γ-nickel orthosilicate, V_Si× center, 28-atom host supercell by DFT (PBE) => average nearest-neighbor outward relaxation at the defect site 0.370 angstrom, displacement d_max of the most displaced host atom 0.370 angstrom
PbCdSeTe (R3m), V_Pb× center, 28-atom host supercell by r2SCAN meta-GGA => average nearest-neighbor outward relaxation at the defect site 0.080 angstrom, displacement d_max of the most displaced host atom 0.161 angstrom
Hf3TiN4 (Pm-3m), neutral Ti vacancy, 32-atom cell by DFT (PBE) => average nearest-neighbor outward relaxation at the defect site 0.099 angstrom, displacement d_max of the most displaced host atom 0.099 angstrom
Cr2O3 (R-3c), neutral Cr vacancy, 40-atom cell by DFT (PBEsol) => average nearest-neighbor outward relaxation at the defect site 0.098 angstrom, displacement d_max of the most displaced host atom 0.127 angstrom
MgSnO2 (Pm), neutral Mg vacancy (site 2 of 3), 24-atom cell by rev-vdW-DF2 => average nearest-neighbor outward relaxation at the defect site 0.204 angstrom, displacement d_max of the most displaced host atom 0.907 angstrom
Bi5SbSeTe8 (P1), Te_Bi× center (site 4 of 5), 30-atom host supercell by PBE+D3(BJ) => average nearest-neighbor outward relaxation at the defect site -0.011 angstrom, displacement d_max of the most displaced host atom 0.123 angstrom
ordered Si1.5Ge0.5C (C2), V_Si× center (next to 3 C and 1 Ge), 36-atom host supercell by DFT (PBE) => average nearest-neighbor outward relaxation at the defect site -0.428 angstrom, displacement d_max of the most displaced host atom 1.887 angstrom
ordered Ge0.25Si0.75 (P3m1), Si_Ge× center, 36-atom host supercell by r2SCAN meta-GGA => average nearest-neighbor outward relaxation at the defect site -0.033 angstrom, displacement d_max of the most displaced host atom 0.037 angstrom
TiRuO4 (P-421m), neutral Ru vacancy, 24-atom cell by r2SCAN meta-GGA => average nearest-neighbor outward relaxation at the defect site 0.134 angstrom, displacement d_max of the most displaced host atom 0.200 angstrom
PdPtGe (P1), V_Pt× center (site 2 of 3), 27-atom host supercell by DFT (PBE) => average nearest-neighbor outward relaxation at the defect site 0.022 angstrom, displacement d_max of the most displaced host atom 0.224 angstrom
HfPtSi (Pnma), Si_Hf× center, 24-atom host supercell by DFT (PBE) => average nearest-neighbor outward relaxation at the defect site -0.003 angstrom, displacement d_max of the most displaced host atom 0.196 angstrom
ScAgSn (P31m), Sc_Sn× center (next to 6 Ag and 3 Sc), 27-atom host supercell by r2SCAN meta-GGA => average nearest-neighbor outward relaxation at the defect site -0.012 angstrom, displacement d_max of the most displaced host atom 0.081 angstrom
Ta3AlC2 MAX phase, V_Ta× center (3-fold site), 48-atom host supercell by r2SCAN meta-GGA => average nearest-neighbor outward relaxation at the defect site 0.002 angstrom, displacement d_max of the most displaced host atom 0.119 angstrom
Ru2Cl3Br3 (Pm), neutral Cl vacancy (site 4 of 6), 32-atom cell by PBE+D3(BJ) => average nearest-neighbor outward relaxation at the defect site 0.107 angstrom, displacement d_max of the most displaced host atom 0.170 angstrom
rhombohedral antimony selenide, Sb_Se× center (6-fold site), 35-atom host supercell by PBE+D3(BJ) => average nearest-neighbor outward relaxation at the defect site 0.024 angstrom, displacement d_max of the most displaced host atom 0.133 angstrom
Hf2Si3C5 (P3m1), V_Hf× center (site 1 of 2), 30-atom host supercell by r2SCAN meta-GGA => average nearest-neighbor outward relaxation at the defect site -0.059 angstrom, displacement d_max of the most displaced host atom 0.166 angstrom